First-principles data

WC predicts that Zr2Si [No. 194] (remark: doubtful: it includes the strain energy of another functional's geometry) has an energy relative to the I4/mcm structure of 172.2 meV/atom.
N12-SX predicts that Al2Cu [No. 141] (remark: doubtful: it includes the strain energy of another functional's geometry) has an energy relative to the I4/mcm structure of 51.84 meV/atom.
r²SCAN-L predicts that Ca2Ag [No. 62] (remark: doubtful: it includes the strain energy of another functional's geometry) has an energy relative to the I4/mcm structure of 21.57 meV/atom.